DFT results

Crystal  Space group  System  Functional  Result
RbZnP (11-20)  P63/mmc  8.1 Å thin film  DFT-HSE06  mean distance to the nearest neighbour 2.614 Å; distance between the film's outermost nuclei 7.216 Å; shortest distance between two atoms 2.202 Å
La3AuZn2  -  (110) film, about 8 Å thick, with Cu for the outermost Au  DFT-PBEsol  mean distance to the nearest neighbour 3.081 Å; height between the outermost atoms 5.142 Å; distance from a replaced site to the nearest atom of the rest of the film 2.933 Å
Au4Al (110)  I4/m  10.2 Å thin film  DFT-r2SCAN  mean distance to the nearest neighbour 2.616 Å; distance between the film's outermost nuclei 8.703 Å; shortest distance between two atoms 2.592 Å
NbRuP (001)  Pnma  3.6 Å thin film  DFT-r2SCAN  mean distance to the nearest neighbour 2.373 Å; distance between the film's outermost nuclei 1.998 Å; shortest distance between two atoms 2.266 Å